compound, symmetry, system, functional, result
NaIn3Se3, No. 58, -, r2SCAN+rVV10, mean atomic volume 26.7 Å³/atom
Li7Ba2Pd, No. 160, spin polarization neglected, r2SCAN meta-GGA, volumetric mass density 2.53 g/cm³; energy of cohesion 2.01 eV/atom; D(E_F) 0.542 per eV per atom